a free-standing (011) film of 8 cation layers cut from polar orthorhombic (Pca21) Hf0.5Zr0.5O2, polar axis c, Hf and Zr in alternate planes, 1×2 cell, with 1 × (F⁻ added on the positive face and O replaced by F on the negative face) per 75 Å² cell
functional: r²SCAN+rVV10
remark: not checked against measurements
effective coordination number in cation layer 1 (counted from the polarization's positive face): 5.7
effective coordination number in cation layer 2 (counted from the polarization's positive face): 6.5
effective coordination number in cation layer 3 (counted from the polarization's positive face): 6.4
effective coordination number in cation layer 4 (counted from the polarization's positive face): 6.6
effective coordination number in cation layer 5 (counted from the polarization's positive face): 6.4
effective coordination number in cation layer 6 (counted from the polarization's positive face): 6.3

a free-standing (010) film of 8 cation layers cut from monoclinic (P21/c) HfO2, bare
functional: r²SCAN+rVV10
remark: not checked against measurements
effective coordination number in cation layer 1 (counted from the surface, mean of both faces): 5.3
effective coordination number in cation layer 2 (counted from the surface, mean of both faces): 6.5
effective coordination number in cation layer 3 (counted from the surface, mean of both faces): 6.6
effective coordination number in cation layer 4 (counted from the surface, mean of both faces): 6.7

a free-standing (111) film of 5 cation layers cut from monoclinic (P21/c) ZrO2, at -3% biaxial strain, bare
functional: r²SCAN+rVV10
remark: not checked against measurements
effective coordination number in cation layer 1 (counted from the surface, mean of both faces): 5.6
effective coordination number in cation layer 2 (counted from the surface, mean of both faces): 6.6
effective coordination number in cation layer 3 (counted from the surface, mean of both faces): 6.6

a free-standing (100) film of 6 cation layers cut from brookite (Pbca) TiO2, indexed on a 9.2 × 5.4 × 5.1 Å cell, with 1 × (O replaced by 2 F) on each face per 28 Å² cell
functional: r²SCAN+rVV10
remark: not checked against measurements
effective coordination number in cation layer 1 (counted from the surface, mean of both faces): 4.9
effective coordination number in cation layer 2 (counted from the surface, mean of both faces): 5.9
effective coordination number in cation layer 3 (counted from the surface, mean of both faces): 5.8